With HSE06 + SOC, we obtain for n-type carriers in trigonal Ca₃Te₂S [P-3m1] a 300 K Seebeck coefficient when doped to 1e+18 carriers per cubic centimeter of -485 μV K⁻¹, a 300 K Seebeck coefficient when doped to 1e+19 carriers per cubic centimeter of -290 μV K⁻¹, a 300 K Seebeck coefficient when doped to 1e+20 carriers per cubic centimeter of -117 μV K⁻¹ and a 300 K Seebeck coefficient when doped to 1e+21 carriers per cubic centimeter of -30 μV K⁻¹. With r2SCAN meta-GGA, we obtain for tetragonal Al₂CS [P-4m2] an average on-site force constant of Al of 226 N/m, an average on-site force constant of C of 289 N/m and an average on-site force constant of S of 182 N/m.